DFT results

* RbCuHfS3 (rubidium copper hafnium sulfide) (Cmcm): r2SCAN rigidity modulus 30 GPa, elastic modulus 73 GPa